compound & space group & system & theory & remark & result \\
\hline
CoCu3Mg2 & R-3m, rhombohedral & - & r2SCAN & - & ρ 6.048 g/cc; nearest-neighbor distance averaged over all atoms 2.565 Å; length of lattice vector a 4.843 Å; cell parameter along the c axis 12.09 Å; mean separation ⟨d⟩ between copper and its 6 closest neighbors 2.432 Å \\
Cs5NaH4F2 & Cmmm & - & PBEsol & - & volume 27.2 Å³/atom \\
In6AsSb5 & P3m1 & - & HSE06 & doubtful: it includes the strain energy of another functional's geometry & formation energy -0.24 eV per atom \\
CdHgMg4S6 & P3m1, trigonal & - & LDA & - & volume 22.8 Å³/atom \\
Pd3Rb2Se4 & Fmmm, orthorhombic & in the Cs2Pd3Se4 lattice & r2SCAN+D3(BJ) & - & calculated smallest direct gap 1.221 eV \\
BaCuMg & P4/nmm, tetragonal & - & PBEsol & - & DOS near EF (about ±0.4 eV) 0.733 states/eV per atom \\
aluminum chloride & R-3, rhombohedral & - & r2SCAN+rVV10 & - & calculated band gap 6.07 eV \\
moncheite (platinum ditelluride) & - & - & PBEsol+SOC & - & lowest optical phonon frequency at Γ (imaginary shown as negative) 106.6 cm-1 \\
Mg6Ti2NbPb3 & C2/m & - & SevenNet-0 (machine-learned potential) & - & bulk elastic modulus 59 GPa \\
RuCuZnSn & F-43m & - & HSE06 & - & calculated band gap 0.00 eV \\
C3Nb2W & Cm, monoclinic & - & HSE06 & - & volume 11.0 Å³/atom \\
Br2Cl2Cs2Zn & I4/mmm, tetragonal & - & r2SCAN+D3(BJ) & - & formation energy -1.88 eV per atom \\
magnesite (MgCO3) & R-3c & - & DD-r2SCANH & - & calculated smallest direct gap 9.908 eV \\
Y2AlGaW2O12 & P-3 & - & PET-OMAD-S (machine-learned potential) & - & bulk elastic modulus 100 GPa \\
BeHgMgTe3 & Imm2 & - & HSE06 & - & formation energy -0.54 eV per atom \\
GaIn2NSb2 & P-4m2, tetragonal & - & LDA & - & calculated band gap 0.00 eV \\
GaAlSeS & P3m1 & -1% biaxial strain in the (0001) plane & r2SCAN+rVV10 & - & calculated smallest direct gap 2.571 eV \\
B4InZr3 & Pmmm, orthorhombic & - & r2SCAN & - & ρ(300 K) 31.5 uOhm cm \\
GaInS6Zn3 & R3m, rhombohedral & - & MACE-MPA-0 (machine-learned potential) & doubtful: the cells may differ in a second way, such as a distortion that only some of them made, so their differences needn't come from the stated change & formation energy -0.67 eV per atom \\
Ag2ZnGeTe4 & I-42m & - & MACE-MPA-0 (machine-learned potential) & - & lowest optical phonon frequency at Γ (imaginary shown as negative) 34.54 cm-1 \\
Mg3Ta2NbPt6 & Cmmm & - & r2SCAN & - & mean separation ⟨d⟩ between niobium and its 12 closest neighbors 2.828 Å \\
HfS8Si2Ti & I-4m2, tetragonal & - & PET-MAD-S 1.6 (machine-learned potential) & - & volume 20.3 Å³/atom \\
Ge2NiPtSi2 & R-3m, rhombohedral & +1.2% uniaxial deformation along [0001] & r2SCAN & - & mean ε_trans -0.498 % \\
Se3Ti2 & R-3c, rhombohedral & - & LDA & doubtful: it includes the strain energy of another functional's geometry & formation energy -1.16 eV per atom \\
Zr2CuSb3 & P-4m2 & - & PBEsol & - & bulk resistivity × MFP, c direction 37.63 10⁻¹⁶ Ω m² \\
Ni6SbTa & Cmmm, orthorhombic & in the Ni6BiSb lattice & HSE06 & doubtful: it relaxed to a cell whose proportions differ from the given one's by over 8% & DOS near EF (about ±0.2 eV) 0.344 states/eV per atom \\
BrSbSr2 & I41/amd, tetragonal & - & LDA & doubtful & direction-averaged optical dielectric constant 8.171; zero-frequency electronic refractive index (directional average) 2.858 \\
titanium ditelluride & I4/mmm, tetragonal & - & rVV10 & - & DOS near EF (about ±0.2 eV) 1.171 states/eV per atom; spin polarization ratio near the Fermi energy 83.31 %; largest local magnetic moment (spin contribution) 1.300 μ_B \\
ScFeO3 & Amm2 & - & r2SCAN & not the ground state & calculated band gap 0.59 eV \\
BrFOSn2 & Cmme, orthorhombic & +5.4% shear, axes [010] and [001] & mBEEF & - & calculated band gap 2.24 eV \\
GeInTe & R-3m, rhombohedral & - & LDA & without LO-TO splitting & highest optical phonon frequency at Γ 254 cm-1 \\
AgPS & Pnma & +2.4% biaxial strain in the (001) plane, other dimensions held & PBEsol & - & DOS near EF (about ±0.4 eV) 0.079 states/eV per atom; strain energy per atom 9.793 meV/atom; direction-averaged in-plane stress σip (positive for tension) 3.066 GPa \\